Computed values

| formula | space group | system | functional | remark | result |
|---|---|---|---|---|---|
| Hf2V3Mn | R-3m | - | MS0 | - | cell volume per atom 15 Å³/atom |
| orthorhombic Mo1 Rh2 Zn1 | Pmmm | - | DFT (PBEsol) | - | bulk modulus B 243 GPa |
| cubic Ba1 Si4 Sr1 | F-43m | - | MACE-MPA-0 (machine-learned potential) | - | lowest Γ-point phonon frequency excluding acoustic modes (imaginary reported as negative) 106.8 cm-1 |
| rhombohedral Bi1 Ga2 La1 O6 | R3 | - | SG4 | - | lowest Γ-point phonon frequency excluding acoustic modes (imaginary reported as negative) 88.07 cm-1 |
| trigonal C1 Ti2 | P-3m1 | - | DFT (PBEsol) | - | D(E) averaged from about 0.4 eV below to about 0.4 eV above E_F 0.847 states/eV per atom; maximum zone-centre phonon frequency ω_max of the modelled cell 666.2 cm-1 |
| CaAuSb | P63mc | +1.2% uniaxial strain along [1-100] | r2SCAN meta-GGA | - | lowest Γ-point phonon frequency excluding acoustic modes (imaginary reported as negative) 45.82 cm-1 |
| NbAuZn | Cmcm | - | MACE-MPA-0 (machine-learned potential) | doubtful: it relaxed to a cell whose proportions differ from the given one's by over 8% | ΔH_f 0.0 eV per atom |
| tetragonal Cu1 In1 Y1 | I4mm | - | DFT (PBEsol) | without LO-TO splitting | top zone-centre optical mode 159 cm-1 |
| tetragonal Au1 F1 S1 Sr1 | P4/nmm | - | DD-RSH-CAM | - | calculated E_gap 2.0 eV |
| BaPtAlSn2 | Imm2 | - | r2SCAN meta-GGA | - | volumetric mass density 7.813 g/cm^3; mean nearest-neighbour (NN) spacing 2.779 Å; lattice parameter a 4.608 Å; cell parameter along the b axis 4.838 Å; cell parameter along the c axis 11.38 Å; average distance from the Al site to its 2 nearest neighbors 2.530 Å |
| hexagonal Al6 Y2 Zr1 | P6/mmm | - | DFT (PBEsol) | - | c33 128.2 GPa; c44 84.86 GPa; Poisson's ratio ν_H in the Hill approximation 0.192; v_L (polycrystal) 6.715 km s⁻¹; aggregate shear-wave velocity V_S 4.148 km s⁻¹; elastic Debye temperature θ_D 506.9 K |
| LiSi | P3m1 | - | r2SCAN+D3(BJ) | doubtful | cell parameter along the c axis 5.504 Å |